DFT results

Q: What does r2SCAN give for As3 Mo1 Nb1 (space group C2/m)?
A: The shortest center-to-vertex distance in the Mo coordination polyhedron is 2.508 angstrom and the longest Mo bond length in the first coordination shell is 2.629 angstrom.

Q: What does r2SCAN give for Mo1 O6 W1 (space group P4mm) (remark: doubtful: two programs disagree under PBEsol)?
A: The shortest center-to-vertex distance in the Mo coordination polyhedron is 1.707 angstrom.